Calculated properties

Compound & Space group & Case & Theory & Calculated energy band gap [eV] \\
\hline
tungsten dinitride & Fm-3m, #225 & - & TM & 0.00 \\
Co$_{4}$Zn & I4/m, #87 & - & EV93 & 0.00 \\
AuK$_{2}$O$_{2}$Rb$_{3}$Te & Pmm2, #25 & - & hybrid DFT (HSE06) & 2.36 \\
AgTeCl3F3 & Fmm2 & - & r2SCAN-L & 0.00 \\
BaCa$_{6}$Se$_{8}$Sr & Imm2, #44 & - & r2SCAN0 & 3.93 \\
IrLa$_{4}$Lu$_{2}$Te$_{2}$ & Amm2, #38 & - & DFT (r2SCAN) & 0.00 \\
(0 1 0)-oriented AlAs$_{2}$Ga$_{2}$P surface & Imm2, #44 & 17.8 Å film & hybrid DFT (HSE06) & 1.58 \\
AsCoTi & Pnma, #62 & - & hybrid DFT (HSE06) & 0.00 \\
As$_{2}$Ba$_{2}$CuLi & Amm2, #38 & - & hybrid DFT (HSE06) & 0.81 \\
Zr3Co3ZnHg2 & Amm2 & - & DFT (PBEsol) & 0.00 \\
IrNi$_{8}$Ta$_{2}$ & C2/m, #12 & - & GAM & 0.00 \\
(1 1 0)-oriented Ru$_{3}$V$_{2}$Zr surface & P4/mmm, #123 & 4.2 Å film & DFT (LDA) & 0.00 \\
(1 0 0)-oriented AsGa$_{4}$InSb$_{4}$ surface & Imm2, #44 & 8.7 Å film & HISS+SOC & 1.37 \\
AgBa$_{2}$F$_{2}$LiTe$_{2}$ & P-4m2, #115 & - & hybrid DFT (HSE06) & 2.91 \\
BrCl$_{3}$Li$_{8}$O$_{2}$ & Amm2, #38 & - & hybrid DFT (HSE06) & 6.49 \\
Al$_{2}$As$_{5}$B$_{2}$Ga & R3m, #160 & - & DFT (r2SCAN) & 0.50 \\